Calculated properties

Crystal & Symmetry & System & Functional & ∠N–H–Mg [°] & H···N distance to the nearest acceptor that the N–H bond points toward [Å] & N···N separation in the N–H···N contact with the nearest acceptor that the bond faces [Å] & Angle at H between the donor N and the nearest acceptor (N) that the N-H group faces [°] \\
\hline
h-BN & P63/mmc & Mg on B's site next to interstitial H, at the measured lattice, charge 0, Cs symmetry, atom: the defect's H, with 1 N and 1 Mg as neighbours & r2SCAN & 80 & 2.18 & 2.76 & 114 \\